Calculated properties

r2SCAN predicts that CaPRu2Si (space group I4mm) (lattice fixed to that of SrRu2SiP) has an avg. NN distance rNN of 2.531 Å and an average of the 22 shortest interatomic distances from the Ca site of 3.509 Å.
r2SCAN predicts that Ga3IrLa (space group I4mm) (lattice fixed to that of LaNiGa3) has an avg. NN distance rNN of 2.582 Å and an average of the 5 shortest interatomic distances from the Ir site of 2.449 Å.
r2SCAN predicts that HgIO6Y (space group P312) (lattice fixed to that of AcHgO6I) has an avg. NN distance rNN of 2.038 Å and an average of the 6 shortest interatomic distances from the Y site of 2.454 Å.
PBEsol gives Co5Nb (space group P-62m) (lattice fixed to that of MnCo5) an avg. NN distance rNN of 2.382 Å and an average of the 12 shortest interatomic distances from the Nb site of 2.472 Å.
r2SCAN predicts that zinc blende GaSb (shear strain of +2.25% between the [110] and [001] directions) has an avg. NN distance rNN of 2.643 Å, a shortest Ga–X distance (X in the first shell) of 2.643 Å and a longest Ga–neighbour distance in the first coordination sphere of 2.668 Å.
HSE06+D3 gives AlInTe3 (space group P2_1/m) (shear strain of +3.6% between the [010] and [001] directions) an avg. NN distance rNN of 2.687 Å, a shortest Al–X distance (X in the first shell) of 2.541 Å and a longest Al–neighbour distance in the first coordination sphere of 2.676 Å.
r2SCAN gives Ca3O8Ta2 (space group C2/m) (lattice fixed to that of Ca3V2O8) an avg. NN distance rNN of 1.918 Å and an average of the 4 shortest interatomic distances from the Ta site of 1.824 Å.
PBEsol predicts that BeMg2S4Zn (space group R3m) (lattice fixed to that of Mg2BeCdS4) has an avg. NN distance rNN of 2.325 Å and an average of the 4 shortest interatomic distances from the Zn site of 2.371 Å.
r2SCAN gives P2Ru2Y (space group I4/mmm) (shear strain of +2.25% between the [100] and [001] directions) an avg. NN distance rNN of 2.479 Å, a shortest P–X distance (X in the first shell) of 2.332 Å and a longest P–neighbour distance in the first coordination sphere of 2.415 Å.
r2SCAN gives Au2SbTe (space group P-6m2) (lattice fixed to that of Cu2SbTe) an avg. NN distance rNN of 2.681 Å and an average of the 8 shortest interatomic distances from the Au site of 2.722 Å.
r2SCAN predicts that AuBiO4 (space group I-4) (remark: doubtful: two programs disagree under PBEsol) has an avg. NN distance rNN of 1.992 Å and an average of the 4 shortest interatomic distances from the Bi site of 2.059 Å.
r2SCAN gives MgZr2C (space group R-3m) (on the lattice of MgTi2C) an avg. NN distance rNN of 2.404 Å and an average of the 3 shortest interatomic distances from the Zr site of 2.202 Å.